[r²SCAN] V4C2AsP (P-6m2, No. 187): volume = 11.4 Å^3/atom
[r²SCAN] Sr2YTaO6 (P21/c): stiffness coefficient c46 = 6.1 GPa
[r²SCAN] K3TmP2O8 (P21/m, No. 11) (remark: 4f levels left out): hydrostatic pressure coefficient of the energy gap = 94.7 meV/GPa, computed hydrostatic deformation potential of the gap (dE_g/dlnV) = -5.65 eV, computed rate of change of the minimum vertical gap with the natural logarithm of volume = -5.57 eV, bulk modulus B = 59.7 GPa
[r2SCAN with spin–orbit coupling] BeZnTe2 (P-4m2, No. 115): ΔSO = 0.89 eV, valence-band spin splitting Δv = 0.00 meV, CB spin splitting = 0.00 meV, conduction-band spin-splitting coefficient α = 0.19 eV Å
[r2SCAN+rVV10] SnY2Te (I41/amd, No. 141): imaginary part of the dielectric constant due to interband transitions at 3 eV = 9.9, imaginary part of the dielectric constant due to interband transitions at 5 eV = 7.7
[r²SCAN] Ba3InNb2O9 (P-3m1): electronic DOS at the Fermi energy = 0.19 per eV per atom
[r²SCAN] InNi3Te2 (I4/mmm, No. 139): shear modulus G = 37.8 GPa, Young's modulus = 98.6 GPa, Poisson ratio = 0.30, mass density = 7.75 g/cm3, bulk modulus B = 80.8 GPa, universal anisotropy index A^U = 0.34
[r2SCAN with spin–orbit coupling] BaGa12O19 (barium hexagallate) (P63mc, No. 186): valence-band spin splitting Δv = 0.00 meV, CB spin splitting = 0.00 meV